Simulation summary

At the TASK level, an O vacancy near the interface of amorphous Al2O3 on ZnO(11-20) (5.6 Å into the ZnO from interface 2, at a site bonded to 4 Zn) (remark: one site in one model; shallow levels aren't counted) shows a stable charge with the Fermi level at the VBM of ZnO of 2 e and a stable charge with the Fermi level at the CBM of ZnO of 0.00 e.